crystal; system; method; remark; C_Q (e²qQ/h) of ⁷¹Ga [MHz]
amorphous InGaZnO4 of low density (5.53 g/cm³); "Ga atom (bonded to 4 O; 3.36 Å from the defect) at interstitial H (charge -1; as a hydroxyl; nearest metals Zn at 2.3 Å, Zn at 2.4 Å, Ga at 3.0 Å, In at 3.0 Å and Zn at 3.0 Å)"; LAK on r2SCAN geometries; "such values missed their lab check; a learned potential made the glass; metals trap two of the electrons, and in HSE06 such forms are almost never as stable as charge +1; includes a lasting rearrangement of the glass"; 13.9